Computed values

crystal	symmetry	method	remark	net magnetic moment μ [μB/atom]
ordered AcSe0.5S0.5	R-3m	r²SCAN	-	0.00
Ba16Ag15SiSb15Te	Amm2	HSEsol	-	0.00
MgSi(BO3)2	R-3	r²SCAN	-	0.00
Ti(SO4)(SeO3)	P-3	r2SCAN+rVV10	-	0.00
Ti3GeO8	P-4m2	r²SCAN	-	0.00
Tl(SO4)F	C2/c	r2SCAN+rVV10	-	0.00
Mg3Rh2Pt2Hg2H	I4/mmm	GGA-PBEsol	-	0.00
HfTiW4Au2	Pmma	r²SCAN	-	0.00
SrZn12	P6/mmm	r²SCAN	-	0.00
K2SrTeI2	Ibam	r²SCAN	-	0.00
La5Y3O12	I213	HSE	-	0.00
FeNi24Ga7	Pm-3m	r²SCAN	-	0.38
Ti2MoCu	P4/mmm	r²SCAN	-	0.00
WCrGe	I4/mmm	r²SCAN	-	0.00
YZrAs2	P63/mmc	r²SCAN	-	0.00
LiBiSI2	P3m1	r2SCAN+D4	-	0.00
YBi3O6	I-42m	r²SCAN	-	0.00
Ir2HfIn	Fm-3m	GGA-PBEsol	-	0.00
Hf6OsSb2	P-62m	GGA-PBEsol	-	0.00
KLiO	C2/m	HSE	-	0.00
Ti4Co7Si4	Fd-3m	r²SCAN	-	0.33
W2O7	I-4	r²SCAN	the magnetic order is undecided	0.11
BiAs2PO6	P-1	r2SCAN+rVV10	-	0.00
KGe2N3	Cmc21	r2SCANh	-	0.00
Er2Os3Ir	P63/mmc	r²SCAN	4f moments left out	0.00
B2 ScPt	-	GGA-PBEsol	-	0.00
Zr12Sn2RuO28(PO4)	I-42m	r²SCAN	-	0.00
Sc3InS6	R3	r²SCAN	-	0.00
Li2MnFeO4	Imma	r2SCAN+U	the magnetic order is undecided	0.62
Sc2Nb3Al2Si2	Pnma	r²SCAN	-	0.00
SrZrGeO5	C2/c	r²SCAN	-	0.00
BaPdSe	P213	r²SCAN	-	0.00